First-principles data

At the PBEsol level, La2Ir3RhSi4 (space group P-4m2) shows an average DOS within approximately ±0.4 eV of the Fermi level of 0.430 states/eV per atom.